AuZr3Hf3Sb2 (10-10) [P-62m, hexagonal] (t_film = 6.7 Å) was studied in r2SCAN+SOC, where its vacuum work function equals 3.99 eV. Within r2SCAN meta-GGA, Cl at the O position (ClO) (next to 1 Ge and 2 Ti) in TiGeO4 [Pmmm, orthorhombic] (substitution level 1/24) is found to have a net magnetic moment of the simulation cell (spin only) of 1 μB and a max. atomic spin moment ms of 0.399 μB.